Simulation summary

Compound & System & Method & Remark & Result \\
\hline
hydroxylated α-cristobalite SiO$_2$(101) (single silanols, 4.9 OH/nm²) & reaction O-H* + SiMe4 → O-SiMe3* + CH4 (first ligand exchange), computational cell spanning 1.63 nm^2 & transition-state theory on rev-vdW-DF2//r²SCAN+rVV10 & r2SCAN+rVV10 missed its lab check on barriers & log10 of the number of barrier crossings per second per free site from the gas at 1 Torr and 100 °C -17.1; log10 of the number of barrier crossings per second per free site from the gas at 1 Torr and 200 °C -13.3; log10 of the number of barrier crossings per second per free site from the gas at 1 Torr and 300 °C -10.8; log10 of the number of barrier crossings per second per free site from the gas at 1 Torr and 400 °C -9.0; base-10 log of the elementary-step rate constant, in s⁻¹, from the adsorbed initial state at 100 °C -11.2; base-10 log of the elementary-step rate constant, in s⁻¹, from the adsorbed initial state at 200 °C -6.4 \\
Ge(100)-(2×1), with one I on each dimer atom & etch step (*Ge)2(*GeI)GeI + HF(g) → (*Ge)2GeIF + *GeHI (HF breaking the Ge-Ge dimer bond), 1.28 nm² cell & transition-state theory on rev-vdW-DF2//r²SCAN+rVV10 & r2SCAN+rVV10 missed its lab check on barriers; a lower path may exist & common logarithm of the reaction frequency per free site in s⁻¹ at 25 °C, gas supplied at 1 Torr -27.1; common logarithm of the reaction frequency per free site in s⁻¹ at 250 °C, gas supplied at 1 Torr -14.2; common logarithm of the reaction frequency per free site in s⁻¹ at 600 °C, gas supplied at 1 Torr -7.2; log10 of the kinetic constant in s⁻¹ for the adsorbed molecule passing over the barrier at 25 °C -21.5; log10 of the kinetic constant in s⁻¹ for the adsorbed molecule passing over the barrier at 250 °C -7.5 \\
mono-H-terminated Si(100)-(2×1) (one H bonded to each dimer atom) & etch step Cl2(g) → Cl (held as an anion, near the surface but with no covalent bond to it) + Cl (on its neighbour Si), with the surface's Si-Si parted (the first reaction of Cl2 near the Si-Si back bond of (*Si)2(*SiH)SiCl), in-plane supercell area: 1.18 nm2 & transition-state theory on r²SCAN+rVV10 & this method missed its lab check on barriers; a lower path may exist; a structure isn't fully relaxed; another bond may react more easily & common logarithm of the reaction frequency per free site in s⁻¹ at 25 °C, gas supplied at 1 Torr -2.7; common logarithm of the reaction frequency per free site in s⁻¹ at 250 °C, gas supplied at 1 Torr -0.4; common logarithm of the reaction frequency per free site in s⁻¹ at 600 °C, gas supplied at 1 Torr 1.0; log10 of the kinetic constant in s⁻¹ for the adsorbed molecule passing over the barrier at 25 °C 3.1; log10 of the kinetic constant in s⁻¹ for the adsorbed molecule passing over the barrier at 250 °C 7.0; log10 of the kinetic constant in s⁻¹ for the adsorbed molecule passing over the barrier at 600 °C 9.1 \\
Cl/NH-terminated β-Si$_3$N$_4$(0001) (6.0 Cl/nm², 6.0 NH/nm²) & etch step (*N)SiCl3 + HCl(g) → *NH + SiCl4(g) (HCl breaking the last Si-N back bond; once the site has reacted with 2 HCl), lateral cell size: 1.50 nm² & transition-state theory on rev-vdW-DF2//r²SCAN+rVV10 & r2SCAN+rVV10 missed its lab check on barriers; includes the strain of a crowded layer & decadic logarithm of the barrier-crossing frequency per vacant site in s⁻¹ from the gas at 1 Torr and 25 °C -15.0; decadic logarithm of the barrier-crossing frequency per vacant site in s⁻¹ from the gas at 1 Torr and 250 °C -7.6; decadic logarithm of the barrier-crossing frequency per vacant site in s⁻¹ from the gas at 1 Torr and 600 °C -3.6; log base 10 of the per-second reaction rate constant of the adsorbed species at 25 °C -8.6; log base 10 of the per-second reaction rate constant of the adsorbed species at 250 °C -0.3 \\